Computed values

We ran r2SCAN+rVV10 with HSE06 band edges on the orthorhombic SrCaGe(001)/monoclinic Nb2O5(100) interface and found that its barrier height for holes going from SrCaGe to Nb2O5 is 3.63 eV and its barrier height for electrons going from Nb2O5 to SrCaGe is 0.381 eV.
As measured, the interface of GaAs with ZnSnP2 has a valence band offset of 0.13 eV (GaAs's edge is the higher) and a conduction band offset of 0.03 eV (GaAs's edge is the higher, staggered gaps). We ran r2SCAN+rVV10 with HSE06 band edges on the tetragonal ZnSnP2(110)/cubic GaAs(110) interface and found that its barrier height for holes going from ZnSnP2 to GaAs is -0.376 eV and its barrier height for electrons going from GaAs to ZnSnP2 is 0.0349 eV.